Calculated properties

At the LDA level, LaCo3Ni2 in Cmmm (remark: doubtful: it includes the strain energy of another functional's geometry) shows an energy of mixing from LaNi5 and LaCo5 in the P6/mmm structure of 21.83 meV/atom.